First-principles data

When Lu2ZrP3 (space group I4/mmm) is calculated with GGA-PBEsol (remark: doubtful: it relaxed to a cell whose proportions differ from the given one's by over 8%), the volume per atom is 19.2 A^3/atom.